Si2Ti (Fddd), randomly distributed substitutional Zn on Si sites, Si-site fraction 18%, overall site fraction 11.9/100 by DFT-PBEsol → typical nearest-neighbour Zn–Zn separation 2.77 angstrom, typical separation of Zn from its nearest Ti neighbour 2.62 angstrom, typical separation of Zn from its nearest Si neighbour 2.57 angstrom, typical nearest-neighbour Ti–Ti separation 3.13 angstrom, typical separation of Ti from its nearest Si neighbour 2.53 angstrom, typical nearest-neighbour Si–Si separation 2.52 angstrom